DFT results

Task: estimate the ωB97X-D3(BJ) result for gaseous ReS3⁻ (singlet, anion of: rhenium trisulfide).
Answer: Re–S distance (center to ligand) 2.106 angstrom and θ(S–Re–S) 120 deg

Q: What does ωB97X-D3(BJ) give for gaseous ReS (name: rhenium monosulfide) (remark: a ground state's spin is unsure)?
A: The rhenium–sulfur distance is 2.113 angstrom.

Task: estimate the ωB97X-D3(BJ) result for gaseous ReS⁺ (quintet, cation of: rhenium monosulfide).
Answer: rhenium–sulfur distance 2.067 angstrom